[DFT-r2SCAN] NiPt5 (P-62m): perceptual lightness L* = 86, CIELAB red-green coordinate a* = 1, color parameter b* = 5, C*_ab = 5
[r2SCAN+rVV10] Zr2Te3 (C2/m): perceptual lightness L* = 67, CIELAB red-green coordinate a* = 1, color parameter b* = 3, C*_ab = 3
[r2SCAN+rVV10] BaHfZnAs3 (P21/m): perceptual lightness L* = 67, CIELAB red-green coordinate a* = 2, color parameter b* = 6, C*_ab = 6
[DFT-r2SCAN] TaV2Al4 (I4/mmm): perceptual lightness L* = 77, CIELAB red-green coordinate a* = -3, color parameter b* = 4, C*_ab = 5
[DFT-r2SCAN] IrAlSi (Amm2): perceptual lightness L* = 72, CIELAB red-green coordinate a* = 1, color parameter b* = 2, C*_ab = 3
[DFT-r2SCAN] Y2AgAl8 (P4/mmm): perceptual lightness L* = 81, CIELAB red-green coordinate a* = -1, color parameter b* = -5, C*_ab = 5
[DFT-r2SCAN] Rh2GeBi (Pmc21): perceptual lightness L* = 78, CIELAB red-green coordinate a* = 0.00, color parameter b* = 4, C*_ab = 4
[DFT-r2SCAN] ScCo2 (Fd-3m): perceptual lightness L* = 81, CIELAB red-green coordinate a* = 2, color parameter b* = -1, C*_ab = 2